{"formula": "Ba2Sr6Hf2Sn2O14SeS(110)", "sg": "C2", "xc": "DFT-r2SCAN", "E_surf [J/m2]": 1.04}
{"formula": "ScHf2CN2", "sg": "P4/nmm", "xc": "DFT-r2SCAN", "V/N [A^3/atom]": 11.8}
{"formula": "MgPd2In", "sg": "I4/mmm", "xc": "DFT-r2SCAN", "bulk modulus B [GPa]": 122}
{"formula": "Zr2N2Po", "sg": "Pnma", "xc": "DFT-HSE06", "computed direct band gap [eV]": 1.20, "bandgap calculated with spin–orbit coupling (SOC) [eV]": 0.53}
{"formula": "Sr16Bi7PdPtSc7O48(1-10)", "sg": "P1", "xc": "DFT-r2SCAN", "E_surf [J/m2]": 1.17}
{"formula": "Ba4Cu3O6(O2)", "sg": "Cmcm", "xc": "DFT-r2SCAN", "net magnetic moment μ [Bohr magnetons per atom]": 0.00}
{"formula": "PrCuAl3", "sg": "I4mm", "case": "(100) surface", "xc": "DFT-r2SCAN", "E_vac − EF [eV]": 4.06}
{"formula": "GaTiTe", "sg": "P4/nmm", "xc": "DFT-r2SCAN", "net magnetic moment μ [Bohr magnetons per atom]": 0.00}
{"formula": "ordered Ta1.5Nb0.5Si", "sg": "Fmm2", "xc": "DFT-r2SCAN", "net magnetic moment μ [Bohr magnetons per atom]": 0.00}
{"formula": "Ir2Ga2Ge", "sg": "P-3m1", "xc": "DFT-r2SCAN", "enthalpy of formation [eV/atom]": -0.33}
{"formula": "AlSi12C12NH", "sg": "P3m1", "xc": "r2SCAN+rVV10", "ρ_calc [g/cc]": 3.12, "energy relative to competing phases [meV atom⁻¹]": 17, "E_coh [eV/atom]": 6.37}
{"formula": "U2Pt2Sn", "sg": "P4_2/mnm", "xc": "DFT-r2SCAN", "remark": "the magnetic order is undecided", "largest local moment [μ_B]": 2.17, "saturation magnetic polarisation Js [T]": 0.01, "unsigned degree of spin polarisation at EF [%]": 24, "energy of the lowest non-ferromagnetic order relative to the ferromagnetic state [meV per magnetic atom]": -7}
{"formula": "Ni3(O2)4", "sg": "R-3", "xc": "DFT-r2SCAN", "V/N [A^3/atom]": 9.1}
{"formula": "TiSi(201)", "sg": "P2_13", "xc": "DFT-r2SCAN", "E_surf [J/m2]": 1.25}
{"formula": "Mn4SiB4(001)", "sg": "Immm", "xc": "DFT-r2SCAN", "E_surf [J/m2]": 1.30}
{"formula": "monoclinic WO2(11-2)", "xc": "r2SCAN+U", "E_surf [J/m2]": 1.91}